DFT results

Si₀.₅Ge₀.₅(100) 2×1 with a single H bonded to each dimer atom, etch step H2O2(g) → H2O (near the surface, with no covalent bond to it) + O (on its neighbour Ge and the site's own Si), with the surface's Ge-Si parted (the first reaction of H2O2 near the Si-Ge dimer bond of (*Ge)2(*GeH)SiH), bonded neighbors of one Si in the initial state: H (1.49 Å), Ge (2.38 Å), Ge (2.39 Å), Ge (2.44 Å), lateral cell area 1.22 nm² by r2SCAN+rVV10 (remark: one random arrangement of the alloy) -> O-O distance at the transition state, a bond that the reaction breaks 1.70 Å, minimum possible magnitude of the TS imaginary frequency 400 cm⁻¹
gaseous CF3OH, name: trifluoromethanol by binary-encounter-Bethe (BEB) theory on Hartree-Fock orbitals with an ωB97M-V threshold (remark: not checked against measurements) -> electron energy at the peak of the ionisation cross section 122 eV
2-electron reduction of [Pd(OH)₃(H₂O)₃]⁺ to [Pd(OH)₃(H₂O)]⁻ and 2 H₂O in aqueous solution by DLPNO-CCSD(T)/CBS//B3LYP-D4 plus ωB97M-V/SMD solvation with no outer waters and a literature proton hydration energy (remark: the same calculation in ωB97M-V/SMD missed its lab check; the method's mean absolute error on like measurements is 0.29 V) -> standard potential E° vs. SHE 1.14 V
InP(110) slab, initially bare, with F surface coverage of 20.4 atoms per square nanometre, in-plane supercell area: 1.47 nm2 by r2SCAN+rVV10 (remark: a rebuilt layer, which a real surface needn't reach) -> nbb,broken per simulation cell 12
gas-phase dissociative electron attachment e⁻ + TiCl2(OMe)2 → TiCl2(OMe) + OCH3⁻ by ωB97M-V//ωB97X-D3(BJ) (remark: not checked against measurements) -> thermochemical threshold at 0 K 2.32 eV
a-InGaZnO₄ at a low density of 4.75 g/cm³, O atom (bonded to 3 Ga; to 3 Ga and 1 Zn without the defect; 3.82 Å from the defect) at an O vacancy holding one H (charge -1; as H on metal; the missing O was bonded to 2 In and 1 Ga; nearest metals Ga at 1.9 Å, In at 2.0 Å, In at 2.2 Å, Zn at 3.3 Å and Zn at 3.4 Å) by HSE06 on r2SCAN geometries (remark: such values missed their lab check; a learned potential made the glass; the structure isn't a minimum in HSE06; metals trap two of the electrons, and in HSE06 such forms are almost never as stable as charge +1) -> ¹⁷O NMR quadrupolar coupling parameter C_Q 5.69 MHz
F-decorated 52.2° Σ75 (3 4̄ 0)/(2 1̄1 10) asymmetric GB of CsCl-structured RuAl, lowest-energy configuration found, 3.0 solute atoms/nm² by r²SCAN (remark: not checked against measurements; the solute changed the boundary's structure) -> mean segregation energy E_seg per solute atom referenced to the lowest-energy site in bulk RuAl (negative = favorable) -3.79 eV
the reaction AlI* + H* → Al* + HI* on Al/Ir-terminated IrAl(110) by rev-vdW-DF2 (remark: this method missed its lab check; probably too high; only an estimate, as no saddle converged) -> activation energy Ea (reference: reactants adsorbed separately) 2.50 eV
the reaction Al(N(CH3)2)2F* → Al(N(CH3)2)2* + F* on Al-terminated Al3Ta(110) by rev-vdW-DF2 (remark: this method missed its lab check) -> reaction barrier measured from the adsorbed reactant 0.79 eV, Ea,app (from the gas-phase reactant) -2.31 eV
amorphous SiO2 with 4.1 OH per nm², reaction O-[C4H12NSi]* + HfCp(OMe)3 → O-Hf(C5H5)(OMe)2* + [C4H12NSi]OMe (HfCp(OMe)3 = (cyclopentadienyl)trimethoxohafnium) at a full inhibitor layer of bis(dimethylamino)dimethylsilane (bound by SiMe2(NMe2)2 + H* → SiC4H12N* + C2H7N; 2.1 per nm²), less one molecule per cell,, 1.45 nm² cell, gas at 10 Pa by transition-state theory on ωB97M-V//r2SCAN+rVV10 (remark: not checked against measurements; from a constrained structure, not a true saddle; one patch of a glass that a learned potential made; the reference layer relaxed to a lower form; the slab has a lower form; with estimated vibrations) -> log10 of the net rate per site in s⁻¹ at 150 °C, ignoring competing reactions -10.7, log10 of the net rate per site in s⁻¹ at 250 °C, ignoring competing reactions -9.7, log10 of the net rate per site in s⁻¹ at 350 °C, ignoring competing reactions -9.0
gas-phase ion-pair formation e⁻ + FeCp → Fe⁺ + Cp⁻ + e⁻ by CCSD(T)//ωB97X-D3(BJ) (remark: not checked against measurements; a ground state's spin is unsure) -> thermochemical threshold at 0 K 8.78 eV
bare TiN(100), surface Ti atom (bonded to H and 5 N; 0.1 Å below the adsorbate-free surface's top heavy atom; one of 4 alike) beside reacted trisilylamine (rearranged), coverage 0.86 per nm² by r2SCAN ΔSCF on r2SCAN+rVV10 geometries (remark: its lab check passed, but had no case like this; other products may be lower) -> ΔEB(Ti 2p3/2) relative to the substrate line -0.01 eV, Ti 2p3/2 initial-state shift vs. the substrate line 0.05 eV, final-state contribution to the Ti 2p3/2 core-level shift relative to the substrate peak -0.06 eV
elementary reaction Co(CH₃N(CH₃)CH₂CHN(CH₃)CH₃)Cl₂* → CoCl₂* + CH₃N(CH₃)CH₂CHN(CH₃)CH₃* on the Si termination of CoSi₂(111) by harmonic transition-state theory on rev-vdW-DF2 (remark: this method missed its lab check on barriers; a bond is so stretched that an adsorbate may be little more than its pieces; the barrier may be far too high, as the path may not begin at the reactant's lowest pose; no saddle was found on the path) -> log₁₀ of the forward rate constant kf (s⁻¹) at 200 °C 6.4, log₁₀ of the forward rate constant kf (s⁻¹) at 300 °C 7.7, log₁₀ of the forward rate constant kf (s⁻¹) at 400 °C 8.7
free-standing (101) slab of polar orthorhombic (Pca21) ZrO₂ with 7 cation layers, polar axis along c, clean surfaces by r2SCAN on r2SCAN+rVV10 geometries (remark: not checked against measurements; includes the effect of the field from its faces' net charge; it may have no barrier to the lower form; only metastable) -> slab energy in excess of the bulk crystal divided by the total area of both surfaces 1.888 J m-2, energy difference E − Em (m: bulk monoclinic P21/c phase) 674.1 meV per cation
gas-phase dissociation hfac → CF3C(O)CHCO + CF3, parent molecule: the neutral radical of the hexafluoroacetylacetonato ligand by PBE0-D3(BJ)//ωB97X-D3(BJ) (remark: not checked against measurements) -> dissociation energy at 0 K 0.92 eV
gaseous TaEtCl3⁻, anion of: trichloro(ethyl)tantalum by ωB97M-V//ωB97X-D3(BJ) (remark: a ground state's spin is unsure) -> ground-state 2S + 1 value 3
cyclo[C(CH₂CH₃)(O)CHCHCHCH]* → EtCp* + O* on Rh(211) by rev-vdW-DF2 (remark: not checked against measurements) -> ΔE_rxn (species adsorbed separately) -0.97 eV
adsorbed Mo(NH)Br₄ on β-phase Mo₂N(001) with a mixed Mo–N termination by rev-vdW-DF2 -> sum of net atomic Bader charges over the adsorbate -1.31 e, adsorption-induced work function change at a coverage of one adsorbate per 1.08 nm² 1.17 eV, harmonic ν_max of the adsorbate 3357 cm⁻¹
interstitial H in amorphous Ga-Zn oxide (Ga:Zn = 1:1), mean over sites by HISS (remark: a learned potential made the glass; not checked against measurements; in r2SCAN it would probably ionise first at some sites) -> lowest single-jump barrier, M–H → M′–H, charge -1 0.85 eV
the gas-phase reaction AlCl2(NHMe) → AlCl2 + NHMe by CCSD(T)//PBE0-D3(BJ) (remark: not checked against measurements) -> bond dissociation enthalpy, ΔH_298 419.3 kJ mol⁻¹
amorphous In-Ga-Zn-O (In:Ga:Zn = 2:1:3), O atom (neighbours Zn at 2.02 Å (which has 4 O), In at 2.11 Å (4 O), In at 2.24 Å (6 O), In at 2.30 Å (6 O); 5.44 Å from the defect) at an O vacancy (charge +1; the missing O was bonded to 2 In, 1 Ga and 1 Zn; nearest metals In at 2.4 Å, In at 2.4 Å, Zn at 2.5 Å, Ga at 2.7 Å and Ga at 3.2 Å) by HSE06 on r2SCAN geometries (remark: not checked against measurements; a learned potential made the glass; it may ionize in a larger cell; this form is never the stable one in HSE06) -> isotropic ¹⁷O hyperfine constant a_iso -63.8 MHz, ¹⁷O hyperfine principal value (smallest in magnitude) -51.0 MHz, principal ¹⁷O hyperfine coupling constant of intermediate magnitude -51.1 MHz, largest-magnitude ¹⁷O A-tensor principal component -89.1 MHz
(112̄1) twin interface in WC with the WC-type structure by r²SCAN (remark: not checked against measurements) -> W_sep (work of separation) 6.26 J m-2
CHCCH adsorbed on Mo(321) by r2SCAN+rVV10//rev-vdW-DF2 (remark: the same calculation in rev-vdW-DF2 missed its lab check) -> formation energy (reference species: CH₄(g), H₂(g)) 2.27 eV
an O vacancy near the interface of amorphous Al2O3 on amorphous InGaZn4O7, 6.4 Å into the amorphous InGaZn4O7 from interface 1 by TASK (remark: one site in one model; a metastable level in HSE06; the same calculation in HSE06 missed its lab check) -> +1/0 trap level above the valence band edge of amorphous InGaZn₄O₇ 1.10 eV
Mn(MeCp)(CO)3 adsorbed on bare Cu(111), non-dissociative adsorption, θ = 1.14 nm⁻² by r2SCAN+rVV10 (remark: this method missed its lab check) -> Ead (negative values indicate attraction to the surface) -0.72 eV
gas-phase reaction Te(NCO)2 → Te(NCO) + NCO by ωB97M-V//PBE0-D3(BJ) (remark: not checked against measurements) -> bond dissociation enthalpy, ΔH_298 240.3 kJ mol⁻¹, reaction free energy at 298 K and 1 bar 195 kJ mol⁻¹, reaction free energy at 500 K and 1 bar 162 kJ mol⁻¹, reaction free energy at 700 K and 1 bar 129 kJ mol⁻¹
gaseous SnH(CF3), name: hydrido(trifluoromethyl)tin by ωB97M-V//ωB97X-D3(BJ) -> energy change on structural relaxation of the cation after vertical ionization -0.49 eV, ΔE for anion relaxation from the neutral equilibrium structure -0.08 eV
gaseous AlMe3(PMe3), name: trimethyl(trimethylphosphine)aluminium by ωB97M-V without VV10//ωB97X-D3(BJ) (remark: not checked against measurements) -> mean static electronic polarisability 19.6 Å^3
8-formula-unit SrHfO₃ perovskite supercell with 1 Mg substituted for Hf and 2 La for Sr, most stable configuration found, fully relaxed, P1 symmetry, pseudocubic a ≤ b ≤ c by LDA (remark: not checked against measurements; includes local shifts around the defects) -> polar displacement parallel to a averaged over hafnium sites 0.001 Å, mean Hf polar displacement along the b axis 0.009 Å, avg. Hf polar shift ∥ c 0.009 Å, P_ion (formal charges) 4.0 μC/cm²
Ni2Zn3Si [Fd-3m], r2SCAN structure by PBEsol -> Fermi velocity averaged over the Fermi surface 6.24 ×10⁵ m/s
AlN(0001) with θ(NH₂) = 0.75 and θ(NH₃) = 0.25 per top-layer Al atom, reaction N-H* + Hf(MeCp)2Me2 → N-Hf(MeCp)2Me* + CH4 (with that N pulled off the surface in the product's settled form, so that the unit has no bond to the surface; Hf(MeCp)2Me2 = dimethylbis(methylcyclopentadienyl)hafnium), 1.00 nm² periodic slab model by ωB97M-V//r2SCAN+rVV10 (remark: not checked against measurements; a product has no bond to the surface, and might desorb; the polar slab has an unscreened field) -> reaction energy with the products still adsorbed, referenced to the separated reactants -0.34 eV, ΔE_rxn (separated reactants → separated products) -0.08 eV, ΔEr for non-interacting reactants going to non-interacting products, with the surface annealed -0.13 eV, desorption energy E_des of the gas-phase product 0.27 eV
reaction W(cyclo[CCHCHCHCHCH])(C6H6)* → W(C6H6)* + cyclo[CCHCHCHCHCH]* on Si-terminated tetragonal WSi2(112) by harmonic transition-state theory on optB88-vdW//rev-vdW-DF2 (remark: the same calculation in rev-vdW-DF2 missed its lab check on barriers) -> log₁₀ of the forward rate constant kf (s⁻¹) at 200 °C 11.1, log₁₀ of the forward rate constant kf (s⁻¹) at 300 °C 11.5, log₁₀ of the forward rate constant kf (s⁻¹) at 400 °C 11.7, log10(k_rev/s⁻¹) at 300 °C, per site at unit coverages -2.2